* ordered AlAs0.5Sb0.5 (No. 122): TASK directionally averaged hole effective mass (harmonic mean) 0.325 m_e
* C2F6O3 (No. 2), at 6 GPa: rVV10 calculated VBM–CBM gap 4.37 eV
* Cd2GeSiAs4 (I-4), at 3 GPa: HSE06 hybrid DFT calculated min. direct gap 1.209 eV
* Cu5Ca (No. 216): rSCAN cell volume per atom 14.4 Å³ per atom
* AgSbS (No. 62): optB88-vdW (remark: doubtful: the gap is so narrow that the bands may be crossed or inverted) calculated min. direct gap 0.125 eV
* Mg3Zn2Te5 (I-4m2): SevenNet-l3i5 (machine-learned potential) cell volume per atom 32.6 Å³ per atom
* Ga2Ag2LaSr (No. 164): vdW-DF-cx mean density of states in a window of roughly ±0.2 eV centred on EF 0.804 states/eV per atom
* ordered Cd0.2Zn0.8S0.4Te0.6 (No. 160), +0.8% (10-10) biaxial strain: Stillinger-Weber (force field) cell volume per atom 26.1 Å³ per atom
* ordered CsLiCdSe1.5S0.5 (No. 5): mBEEF (remark: doubtful: it includes the strain energy of another functional's geometry) E_f -1.20 eV/atom
* GaB4P4Sb (Imm2): r²SCAN+SOC cell volume per atom 14.4 Å³ per atom
* 2H-SiC (P63mc), +1.5% biaxial strain in the (11-20) plane: PET-OMAD-S (machine-learned potential) energy relative to the unstrained structure 7.517 meV/atom, average in-plane stress (tensile positive) 7.600 GPa
* Al2Se5 (I4/m), +2% uniaxial strain along [100]: r2SCAN meta-GGA calculated min. direct gap 2.045 eV